DFT results

## ferroelectric orthorhombic HfO₂, yttrium–vacancy complex (Y_Hf–V_O), charge +2, spin 1/2, on the O site with 3 Hf at a mean 2.10 Å, about C1 symmetry, nucleus: Hf with 7 O at 2.08 to 2.23 Å, 2.11 Å from the atom with the most spin
DD-PBE0 on HSE06 geometries results
remark: the electron may be partly the host's own
net spin on the atom (in its Voronoi cell): -0.007 electrons